First-principles data

We ran GGA-PBEsol on tetragonal Mg2Ag (I4/mmm) and found that its lowest optical phonon at the zone centre (negative if imaginary) is 156.5 cm⁻¹.